Simulation summary

formula; space group; system; theory; result
monoclinic gallium sesquioxide; -; H interstitial defect next to substitutional Be on the Ga site, charge +1, spin 1/2, on the Ga site with 4 O at a mean 1.84 Å, about C1 symmetry, nucleus: Ga with 4 O at 1.83 to 1.87 Å, 3.23 Å from the atom with the most spin; DFT-HSE06; "nuclear quadrupole coupling constant (NQCC) of gallium-69 21.1 MHz; quadrupolar asymmetry parameter η_Q 0.70; N↑ − N↓ in the atom's Voronoi cell -0.003 electrons; PAW-sphere s spin population of the atom -0.002 electrons; p-projected spin magnetization within the atom's PAW sphere -0.003 electrons; d-orbital spin population in the atom's PAW sphere 0.001 electrons"
wurtzite gallium mononitride; P63mc; Ga monovacancy next to substitutional In on the Ga site, charge -1, spin 1, about Cs symmetry, nucleus: Ga with 4 N at 1.92 to 1.95 Å, 1.92 Å from the atom with the most spin, mean of 2 alike; DD-PBE0 on HSE06 geometries; "nuclear quadrupole coupling constant (NQCC) of gallium-69 11.7 MHz; N↑ − N↓ in the atom's Voronoi cell -0.005 electrons"